| Compound | Case | Method | Remark | Result |
|---|---|---|---|---|
| bare TiN(100) | reaction Ru(dmbd)(CO)3 → Ru(CO)3* + dmbd* (Ru(dmbd)(CO)3 = tricarbonyl(2,3-dimethylbutadiene)ruthenium) at a full inhibitor layer of ethanol (bound by EtOH → C2H5O* + ½ H2; 6.7 per nm²), less one molecule per cell,, 1.78 nm² cell | r2SCAN+rVV10 | not checked against measurements; a structure isn't fully relaxed; from a constrained structure, not a true saddle | ΔE‡ relative to the separated reactants 1.79 eV; increase in TS energy caused by the inhibitor, relative to the uninhibited surface, each at its best site 2.85 eV |
| NH2/NH-terminated amorphous Si3N4 (4.3 NH2/nm², 4.3 NH/nm²) | reaction N-H* + Ru(EtCp)(dmpd) → N-Ru(EtCp)* + Hdmpd (Ru(EtCp)(dmpd) = (2,4-dimethylpentadienyl)(ethylcyclopentadienyl)ruthenium) at a full inhibitor layer of acetylacetone (enol) (bound by Hacac + NH2* → C5H7O2* + NH3; 3.4 per nm²), slab cell with a surface area of 1.16 nm² | r2SCAN+rVV10 | not checked against measurements; from a constrained structure, not a true saddle; its edge-sharing tetrahedra may be unusually reactive; one patch of a glass that a learned potential made; other bonds change too; the slab has a lower form | ΔE‡ relative to the separated reactants 5.36 eV; surface reaction barrier starting from the adsorbed state 6.11 eV; increase in TS energy caused by the inhibitor, relative to the uninhibited surface, each at its best site 5.05 eV |
| amorphous SiO2 with 4.1×10¹⁴ OH/cm² | reaction [C2F3O2]* + MoCl5 → Cl* + [C2F3O2]MoCl4 at a full inhibitor layer of CF3COOH (bound by CF3COOH + OH* → C2O2F3* + H2O; 3.4 per nm²), less one molecule per cell,, slab cell with a surface area of 1.45 nm² | optB88-vdW//r2SCAN+rVV10 | not checked against measurements; one patch of a glass that a learned potential made; the slab has a lower form | ΔE‡ relative to the separated reactants 0.98 eV; surface reaction barrier starting from the adsorbed state 1.86 eV; energy of the adsorbed products relative to the separated reactants -0.33 eV; reaction energy from the separated reactants to the separated products 0.21 eV |
| Si52N56H16 supercell representing Si-rich amorphous SiN:H with 13 at% H | reaction Si-Si + H2O → Si-OH + H-Si of one molecule with one Si-Si bond, at one 2.37 Å bond picked for a low product, with the attacked Si bonded to 3 N and 1 Si, and the leaving Si to 3 N and 1 Si at angles of 98°, 98° and 117° to the bond | PBE0-D3(BJ) on r2SCAN+rVV10 geometries | barely checked against measurements; the glass is a bond-switching model; probably about 0.2 eV too low, to judge by coupled cluster on molecules | reaction barrier measured from the free molecule and the empty glass 2.36 eV; E_act with respect to the molecule's most favorable state next to the bond 1.95 eV |
| Si22C22O33H66 model of organosilicate glass (SiCOH) with a methyl-to-silicon ratio of 1 | reaction Si-CH3 + HCl → Si-Cl + CH4 of one molecule with one Si-CH3 bond, minimum encountered when sampling such bonds | PBE0-D3(BJ) on r2SCAN+rVV10 geometries | barely checked against measurements; the glass is a bond-switching model; probably about 0.2 eV too low, to judge by coupled cluster on molecules | reaction barrier measured from the free molecule and the empty glass 1.25 eV |
| P-doped silica glass (PSG, atomic P/Si = 1/8, Si32P4O74 supercell) | reaction Si-O + H2O → Si-OH + H-O of one molecule with one Si-O bond, at a typical Si–O–Si linkage of 161°, breaking bond 1.6 Å, target Si bonded to 4 O, leaving O to 2 Si | PBE0-D3(BJ) on r2SCAN+rVV10 geometries | barely checked against measurements; the glass is a bond-switching model; probably about 0.2 eV too low, to judge by coupled cluster on molecules | reaction barrier measured from the free molecule and the empty glass 1.46 eV; E_act with respect to the molecule's most favorable state next to the bond 1.81 eV |
| amorphous Al2O3 with 7.2 OH per nm² | reaction O-[C4H12NSi]* + MoOF4 → O-MoOF3* + [C4H12NSi]F at a full inhibitor layer of bis(dimethylamino)dimethylsilane (bound by SiMe2(NMe2)2 + H* → SiC4H12N* + C2H7N; 1.8 per nm²), 1.11 nm² cell | HSE06-D3(BJ)//r2SCAN+rVV10 | not checked against measurements; from a constrained structure, not a true saddle; one patch of a glass that a learned potential made; other bonds change too; the slab has a lower form | ΔE‡ relative to the separated reactants 0.45 eV; surface reaction barrier starting from the adsorbed state 1.83 eV |
| Cu (111), bare | reaction HfCp(NMe2)3 → Hf(C5H5)(NMe2)2* + NMe2* (HfCp(NMe2)3 = (cyclopentadienyl)tris(dimethylamido)hafnium) at a full inhibitor layer of HCOOH (bound by HCOOH → CHO2* + ½ H2; 6.7 per nm²), less one molecule per cell,, slab cell with a surface area of 1.48 nm² | rev-vdW-DF2//r2SCAN+rVV10 | not checked against measurements; the inhibitors move aside, over an unknown barrier | ΔE‡ relative to the separated reactants -0.41 eV; surface reaction barrier starting from the adsorbed state 0.39 eV; increase in TS energy caused by the inhibitor, relative to the uninhibited surface, each at its best site -0.22 eV; energy of the adsorbed products relative to the separated reactants -1.45 eV |
| GaAs(110), with one OH on each top Ga and one H on each top As | etch step *Ga + *AsH2 + HCl(g) → *Ga-Cl + AsH3(g) (HCl turning AsH2 into AsH3; once the site has reacted with 1 HCl), 1.35 nm² cell | HSE06-D3(BJ)//r2SCAN+rVV10 | not checked against measurements; a barrierless path may exist; a higher saddle may lie on the way; a lower path may exist; a surface atom is also pulled from its site; the saddle covers only a later part of the step; the surface is metastable, as it has a lower form | saddle-point energy relative to the separated reactants 0.24 eV |
| amorphous TiO2 with 4.1×10¹⁴ OH/cm² | reaction O-H* + Ru(EtCp)2 → O-Ru(EtCp)* + EtCpH (Ru(EtCp)2 = bis(ethylcyclopentadienyl)ruthenium) at a full inhibitor layer of acetylacetone (enol) (bound by Hacac + OH* → C5H7O2* + H2O; 2.0 per nm²), less one molecule per cell,, slab cell with a surface area of 1.46 nm² | HSE06-D3(BJ)//r2SCAN+rVV10 | not checked against measurements; one patch of a glass that a learned potential made | ΔE‡ relative to the separated reactants 1.40 eV; surface reaction barrier starting from the adsorbed state 2.56 eV; increase in TS energy caused by the inhibitor, relative to the uninhibited surface, each at its best site 1.06 eV; energy of the adsorbed products relative to the separated reactants 0.27 eV; reaction energy from the separated reactants to the separated products 1.29 eV |
| Ru (0001), bare | reaction HfCl4 → HfCl3* + Cl* at a full inhibitor layer of hexanethiol (bound by HexSH → C6H13S* + ½ H2; 5.7 per nm²), less one molecule per cell,, slab cell with a surface area of 1.57 nm² | rev-vdW-DF2//r2SCAN+rVV10 | not checked against measurements; the inhibitors move aside, over an unknown barrier; the top may be a constrained point on the way into the layer | ΔE‡ relative to the separated reactants 0.76 eV; increase in TS energy caused by the inhibitor, relative to the uninhibited surface, each at its best site 3.08 eV |
| Mo (110), bare | reaction Mo(CO)6 → Mo(CO)5* + CO* at a full inhibitor layer of C6H6 (bound by C6H6 → C6H5* + ½ H2; 2.6 per nm²), slab cell with a surface area of 1.54 nm² | optB88-vdW//r2SCAN+rVV10 | not checked against measurements; the inhibitors move aside, over an unknown barrier; the top may be a constrained point on the way into the layer | ΔE‡ relative to the separated reactants 0.09 eV; increase in TS energy caused by the inhibitor, relative to the uninhibited surface, each at its best site 4.40 eV |
| a-C:H with 36 at.% H (modeled as C96H54) | reaction C=C + HF → C(F)-CH of one molecule with one C=C bond, at one 1.35 Å bond picked as typical, with the attacked C bonded to 3 C, and the double bond's other C to 1 H and 2 C at angles of 120° and 124° to the bond | PBE0-D3(BJ) on r2SCAN+rVV10 geometries | barely checked against measurements; the glass is a bond-switching model; probably about 0.2 eV too low, to judge by coupled cluster on molecules | reaction barrier measured from the free molecule and the empty glass 2.05 eV; E_act with respect to the molecule's most favorable state next to the bond 2.36 eV |
| amorphous WO3 with 4.1 OH per nm² (a model of tungsten's native oxide) | reaction O-H* + MoCl5 → O-MoCl4* + HCl at a full inhibitor layer of bis(dimethylamino)dimethylsilane (bound by SiMe2(NMe2)2 + 2 H* → SiC4H13N* + C2H7N; 2.0 per nm²), less one molecule per cell,, 1.46 nm² cell | HSE06-D3(BJ)//r2SCAN+rVV10 | not checked against measurements; a structure isn't fully relaxed; from a constrained structure, not a true saddle; one patch of a glass that a learned potential made | ΔE‡ relative to the separated reactants -1.83 eV; surface reaction barrier starting from the adsorbed state 0.03 eV; increase in TS energy caused by the inhibitor, relative to the uninhibited surface, each at its best site -1.58 eV |
| amorphous HfO2 with 6.7 OH per nm² | reaction O-H* + Hf(NMe2)4 → O-Hf(NMe2)3* + HNMe2 (Hf(NMe2)4 = tetrakis(dimethylamido)hafnium) at a full inhibitor layer of trimethoxy(propyl)silane (bound by Si(nPr)(OMe)3 + H* → SiC5H13O2* + CH4O; 2.5 per nm²), 1.19 nm² cell | optB88-vdW//r2SCAN+rVV10 | not checked against measurements; an unconfirmed saddle; one patch of a glass that a learned potential made | ΔE‡ relative to the separated reactants 1.68 eV; surface reaction barrier starting from the adsorbed state 2.59 eV; increase in TS energy caused by the inhibitor, relative to the uninhibited surface, each at its best site 3.69 eV |
| W (110), bare | reaction [C4H7O]* + HfI4 → I* + [C4H7O]HfI3* at a full inhibitor layer of butanal (bound by butanal → C4H7O* + ½ H2; 4.0 per nm²), slab cell with a surface area of 1.48 nm² | optB88-vdW//r2SCAN+rVV10 | not checked against measurements; the top may be a constrained point on the way into the layer | ΔE‡ relative to the separated reactants -0.25 eV |